Computed values

Compound & Symmetry & Functional & Frequency of the strongest Raman-active phonon [1/cm] & Percent area of the most intense Raman band & Scattering efficiency per unit path length and solid angle of the strongest Raman peak [×10⁻⁹ per cm per sr] & Differential Raman cross section per unit volume summed over all lines [×10⁻⁹ per cm per sr] & Average electronic permittivity ε$_{el}$ & measured \\
\hline
monoclinic AlGaO$_3$ & C2/m & DFT-r2SCAN & 801 & 41 & 54 & 130 & 3.34 & - \\
monoclinic NaZn(CO$_3$)(OH) & Pc & DFT-r2SCAN & 3361 & 22 & 46 & 210 & 2.58 & - \\
SrBiO3 & R3 & DFT-r2SCAN & 576 & 42 & 1300 & 3100 & 4.58 & - \\
orthorhombic AgInS$_2$ & - & DFT-r2SCAN & 268 & 48 & 5000 & 10000 & 6.42 & - \\
SrS3 & Aea2 & r2SCAN+rVV10 and r2SCAN & 62 & 32 & 2400 & 7300 & 4.96 & - \\
4H-ZnS & P63mc & DFT-r2SCAN & 277 & 36 & 15 & 43 & 5.41 & ZnS (phase not stated): electronic permittivity 5.13 (single crystal, square of refractive index extrapolated to long wavelength, prism refraction) \\
tetragonal AgGaSe$_4$Sn & I$\bar{4}$ & r2SCAN+rVV10 and r2SCAN & 172 & 39 & 8700 & 23000 & 7.66 & - \\
rhombohedral InMg$_2$O$_6$Sb & R3 & DFT-r2SCAN & 701 & 30 & 79 & 270 & 3.71 & - \\